First-principles data

According to r2SCAN, a lone aluminum atom adsorbed on the (100) plane of its own fcc crystal (Al) (ideal cut) (remark: this method missed its lab check) has a migration barrier of 0.32 eV and an activation energy of diffusion, formation plus migration of 0.80 eV.
At the r2SCAN+rVV10 level, a surface Ru atom (bonded to H, 6 Al and 4 Ru, and to 2 C and Pt of the adsorbate; 0.5 Å above the adsorbate-free surface's top heavy atom) beside intact adsorbed Pt(MeCp)Me3 on pristine RuAl(110) (coverage 1.00 per nm²) (remark: partly dissociated, with a bond stretched by over 18%; at best metastable, as a reacted form is lower) shows a longest bond length Ru-C (to the adsorbate) of 2.33 Å and a bond length Ru-Pt (to the adsorbate) of 2.87 Å.
According to ωB97M-V//ωB97X-D3(BJ), the vapor-phase conversion of Pt(CH₃)₂ into PtH(CH₃O)(CH₃)₂ via CH₃OH oxidative addition (remark: this method missed its lab check on activation energies) has an activation enthalpy at 298 K (from separated reactants, singlet path) of 71.0 kJ/mol.
According to scalar-relativistic MP2, a pair of neutral Ti and Ni atoms in vacuum (lowest electronic state found, spin-unrestricted) (remark: unlike r2SCAN's) has a net number of unpaired spins (1.5 Å apart) of 0.00 and a net number of unpaired spins (1.6 Å apart) of 0.00.
According to rev-vdW-DF2, EtCpH adsorbed on Si-terminated IrSi(011) (axes b < a < c) (EtCpH: 1-ethylcyclopentadiene) (remark: this method missed its lab check on binding energies) has a harmonic free energy of adsorption at 10 Pa (200 °C) of -0.49 eV, a harmonic free energy of adsorption at 10 Pa (300 °C) of -0.18 eV and a harmonic free energy of adsorption at 10 Pa (400 °C) of 0.12 eV.
At the B2GP-PLYP-D3(BJ)//ωB97X-D3(BJ) level, gaseous ZnCl(NEt2) (name: chloro(diethylamido)zinc) (remark: not checked against measurements) shows a vertical ionization energy of 7.91 eV, an adiabatic ionization energy of 7.71 eV, an adiabatic electron affinity of 0.39 eV and an anion vertical detachment energy of 1.71 eV.
At the DD-PBE0 on HSE06 geometries level, a Wᵢ center in α-gallium(III) nitride (charge +3, spin 1/2, about Cs symmetry, nucleus: Ga with 4 N at 1.86 to 2.12 Å and 1 Ga at 2.48 Å, 3.29 Å from the atom with the most spin, mean of 2 alike) shows a quadrupole coupling eQVzz/h of ⁶⁹Ga of -40.3 MHz and a net spin on the atom (in its Voronoi cell) of 0.008 electrons.
At the ωB97M-V//ωB97X-D3(BJ) level, dissociative electron ionisation of an isolated WSCl₃ molecule into WSCl₂⁺, atomic chlorine and 2 outgoing electrons (remark: not checked against measurements) shows a thermochemical threshold energy at 0 K of 12.12 eV.